Computed values

formula	system	functional	remark	result
a free-standing (101) film of 7 cation layers cut from monoclinic (P21/c) HfO2	bare	LDA on r2SCAN+rVV10 geometries	not checked against measurements	surface energy σ (mean of both faces) 2.01 J/m²; energy with respect to the bulk monoclinic (P21/c) phase 731.9 meV per cation; magnitude of the vacuum-level step across the film 0.00 eV
T-phase (P42/nmc) Hf$_{0.5}$Zr$_{0.5}$O$_2$ (100) film with 8 layers of metal ions and vacuum on both sides	Miller indices referred to a 3.6 × 3.6 × 5.2 Å cell, alternating Hf and Zr planes, 1 H$_2$O adsorbed per 37 Å² cell on each surface	PBEsol on r2SCAN+rVV10 geometries	the same calculation in r2SCAN+rVV10 missed its lab check; it may have no barrier to the lower form; only metastable	surface energy σ (mean of both faces, relative to the crystal and free H2O at 0 K) 0.64 J/m²
T-phase (P42/nmc) ZrO$_2$ (101) film with 8 layers of metal ions and vacuum on both sides	indexed in a 3.6 × 3.6 × 5.2 Å basis, double-sided H$_2$O adsorption, 4 per side per 45 Å² cell	r2SCAN+rVV10	this method missed its lab check	surface energy σ (mean of both faces, relative to the crystal and free H2O at 0 K) -0.29 J/m²; ΔE per adsorbed H$_2$O with respect to the clean film (negative when adsorption is favored) -1.245 eV
10-cation-layer rutile (P42/mnm) TiO$_2$(001) slab in vacuum	uncapped, biaxial strain: +2%	r2SCAN+rVV10	not checked against measurements	surface energy σ (mean of both faces, relative to the equally strained crystal) 1.64 J/m²; magnitude of the vacuum-level step across the film 0.03 eV